Crystal & Symmetry & Method & Result \\
\hline
monoclinic RbHP2O6 & Cc, #9 & r2SCAN & density ρ 4.38 g cm⁻³; signed distance to the hull of all other phases (positive above) 342 meV atom⁻¹; cohesive energy E_c 4.49 eV/atom \\
tetragonal MnNiF4 & I4/mcm, #140 & r2SCAN+U & density ρ 4.67 g cm⁻³; signed distance to the hull of all other phases (positive above) 95 meV atom⁻¹ \\
NaCuFe2S4 & P-1 & r2SCAN & density ρ 3.43 g cm⁻³; signed distance to the hull of all other phases (positive above) 56 meV atom⁻¹; cohesive energy E_c 3.93 eV/atom \\
NaNi2H3S2O10 & C2/m & r2SCAN+U & density ρ 3.46 g cm⁻³; signed distance to the hull of all other phases (positive above) -8 meV atom⁻¹ \\
orthorhombic FeCa2N2 & Ibam, #72 & r2SCAN & density ρ 3.88 g cm⁻³; cohesive energy E_c 4.30 eV/atom \\
cubic Pd3Gd & Pm-3m, #221 & r2SCAN & density ρ 11.36 g cm⁻³; signed distance to the hull of all other phases (positive above) -156 meV atom⁻¹; cohesive energy E_c 4.93 eV/atom; total density of states (TDOS) at E_F 0.26 per eV per atom \\
tetragonal Be4NaN3 & P4/mmm, #123 & r2SCAN & density ρ 2.56 g cm⁻³; signed distance to the hull of all other phases (positive above) 67 meV atom⁻¹; cohesive energy E_c 4.80 eV/atom \\
tetragonal Os2PaSi2 & I4/mmm, #139 & PBEsol & density ρ 13.56 g cm⁻³; total density of states (TDOS) at E_F 0.63 per eV per atom \\
tetragonal FeCuCl4 & I-4, #82 & r2SCAN & density ρ 2.87 g cm⁻³; cohesive energy E_c 3.28 eV/atom \\
tetragonal VTaO5 & P4/n, #85 & r2SCAN & density ρ 5.70 g cm⁻³; signed distance to the hull of all other phases (positive above) 26 meV atom⁻¹; cohesive energy E_c 6.64 eV/atom \\
monoclinic Fe2NaO3 & C2, #5 & r2SCAN+U & density ρ 4.78 g cm⁻³; signed distance to the hull of all other phases (positive above) 32 meV atom⁻¹ \\
monoclinic NbAlEuNaO6 & Cm, #8 & r2SCAN & density ρ 5.85 g cm⁻³; signed distance to the hull of all other phases (positive above) 53 meV atom⁻¹; cohesive energy E_c 6.00 eV/atom; total density of states (TDOS) at E_F 0.08 per eV per atom \\
LiNiF3 & Pnma & LDA & density ρ 4.40 g cm⁻³ \\
tetragonal SnVTa2 & P42/mmc, #131 & r2SCAN & density ρ 12.43 g cm⁻³; cohesive energy E_c 6.01 eV/atom; total density of states (TDOS) at E_F 1.09 per eV per atom \\
cubic Ni3CdS4 & Pm-3n, #223 & r2SCAN & density ρ 5.41 g cm⁻³; signed distance to the hull of all other phases (positive above) 224 meV atom⁻¹; cohesive energy E_c 3.68 eV/atom; total density of states (TDOS) at E_F 0.18 per eV per atom \\
tetragonal AuTlF4 & P4/mbm, #127 & r2SCAN & density ρ 7.18 g cm⁻³; signed distance to the hull of all other phases (positive above) 42 meV atom⁻¹; cohesive energy E_c 3.06 eV/atom \\